Calculated properties

AuHf4C2As (P-6m2) / PBEsol / ρ(300 K): 32.8 micro-ohm cm
IrTa (Cmcm) / PBEsol / ρ(300 K): 26.4 micro-ohm cm